{"formula": "InGaZnO4 quenched into the amorphous state at 3 K ps⁻¹", "case": "In atom (bonded to 6 O at 2.10 to 2.24 Å), no defects, quench #4", "xc": "LAK on r2SCAN geometries", "remark": "such values missed their lab check, which had only other elements; a learned potential made the glass; the sign means little, as η is near 1", "¹¹⁵In quadrupolar coupling constant C_Q [MHz]": -131}